Within DFT-HSE06, AlPTe2Se2 (P1) is found to have a calculated bandgap energy of 1.42 eV. KGeNO (100) (Pca21, #29) (11.5 Å film) was studied in HISS+SOC, where its calculated bandgap energy equals 4.41 eV. GaAlZn4Ag2O8 (Amm2, #38) was studied in B3LYP, where its calculated bandgap energy equals 2.13 eV. Pd3Fr2Te4 (110) (Fmmm, #69) (6.0 Å film) was studied in DFT-HSE06, where its calculated bandgap energy equals 0.42 eV. Cu5NiPt4 (C2/m, #12) was studied in DFT-PBEsol, where its calculated bandgap energy equals 0.00 eV. Within DFT-HSE06, CsAcS2 (R-3m) is found to have a calculated bandgap energy of 3.59 eV. Within DFT-HSE06, Sc3Te2Se2 (110) (C2/m, #12) (7.4 Å film) is found to have a calculated bandgap energy of 0.00 eV. Within DFT-HSE06, Cu5Au (010) (Cmmm, #65) (11.0 Å film) is found to have a calculated bandgap energy of 0.00 eV. The (110) surface of NbRh (Pmma) (7.8 Å film) was studied in DFT-PBEsol, where its calculated bandgap energy equals 0.00 eV. In experiments on bulk NbRh (L1_0, P4/mmm), the band gap is 0 eV (a metal, no gap). Within HSEsol, BiNbZr3 (001) (C2/m, #12) (11.0 Å film) is found to have a calculated bandgap energy of 0.00 eV. WTi (Cmme, #67) was studied in BEEF-vdW, where its calculated bandgap energy equals 0.00 eV. ZnPd4Sc2Y (11-20) (R-3m, #166) (11.4 Å film) was studied in HISS, where its calculated bandgap energy equals 0.00 eV. Within DFT-HSE06, IrAsTe (001) (P21/c, #14) (12.4 Å film) is found to have a calculated bandgap energy of 0.64 eV. A two-dimensional (2D) nanosheet of Mo2S2SeTe (C2/m, #12) (3 layers) was studied in HSE06+D3, where its calculated bandgap energy equals 1.41 eV. Within HISS+SOC, a two-dimensional (2D) nanosheet of ZrS2I2 (C2/m, #12) (1 layer) is found to have a calculated bandgap energy of 2.67 eV. Ga2Ag2GeO6 (C2/m, #12) was studied in revTPSS, where its calculated bandgap energy equals 1.00 eV. Within DFT-HSE06, Pb3SSe2 (P21/m, #11) is found to have a calculated bandgap energy of 0.83 eV. Cu4Pt5Mo (110) (P4/mmm, #123) (5.8 Å film) was studied in DFT-HSE06, where its calculated bandgap energy equals 0.00 eV. Within DFT-HSE06, Na5PO4Te (P4/nmm, #129) is found to have a calculated bandgap energy of 3.65 eV. Within HSEsol, CoYSb2 (P4/nmm, #129) is found to have a calculated bandgap energy of 0.00 eV. Within DFT-HSE06, HfKO3 (C2/m, #12) is found to have a calculated bandgap energy of 5.52 eV. Within DFT-HSE06, Ti2Ge (101) (I4/mcm, #140) (3.9 Å film) is found to have a calculated bandgap energy of 0.00 eV. LaSb2O4I (P4/mmm, #123) was studied in DFT-r2SCAN, where its calculated bandgap energy equals 0.88 eV. Within DFT-HSE06, La3N2S (11-20) (P-3m1, #164) (5.7 Å film) is found to have a calculated bandgap energy of 0.00 eV.